First-principles data

We ran r2SCAN meta-GGA on Ge1 Mn1 Y1 (Pnma) and found that its formation enthalpy is -0.70 eV per atom.
When Ba1 Cl6 Pb2 (P-3m1) is calculated with r²SCAN+rVV10, the formation enthalpy is -1.95 eV per atom.
We ran r²SCAN+U on NaGeVSiO6 (C2) and found that its formation enthalpy is -2.50 eV per atom.
We ran HSE06 hybrid DFT on Lu6 O11 Sr2 (Cmcm) and found that its formation enthalpy is -3.38 eV per atom.
Measurements on As2 O3 (phase not stated) find a formation enthalpy of -154.1 kcal/mol (298 K). We ran r²SCAN+rVV10 on As2 O3 (Cc) (no spin) and found that its formation enthalpy is -1.29 eV per atom.
We ran r2SCAN meta-GGA on B1 C1 Na1 (P6_3/mmc) and found that its formation enthalpy is -0.12 eV per atom.
We ran r2SCAN meta-GGA on Au1 H5 Rb3 (I4/mcm) and found that its formation enthalpy is -0.19 eV per atom.
When TiNbBO (Cmcm) is calculated with DFT (PBE), the formation enthalpy is -1.55 eV per atom.
We ran r2SCAN meta-GGA on Ge1 Mn3 (Pm-3n) and found that its formation enthalpy is -0.08 eV per atom.
We ran r²SCAN+U on Li5Fe3O8 (C2/m) and found that its formation enthalpy is -1.85 eV per atom.
When Th2Ir5B4 (Fmmm) is calculated with r2SCAN meta-GGA, the formation enthalpy is -0.76 eV per atom.
When C1 Mn3 P1 (I4/mcm) is calculated with r2SCAN meta-GGA, the formation enthalpy is -0.27 eV per atom.
When Os4 Ta1 Y1 (F-43m) is calculated with DFT (PBE), the formation enthalpy is -0.07 eV per atom.
When spinel CdRh2O4 is calculated with r2SCAN meta-GGA, the formation enthalpy is -1.05 eV per atom.
When BaNbS3 (P63/mmc) is calculated with r²SCAN+rVV10, the formation enthalpy is -1.77 eV per atom.
We ran r²SCAN+U on F6 Fe2 Li1 (P3) and found that its formation enthalpy is -2.71 eV per atom.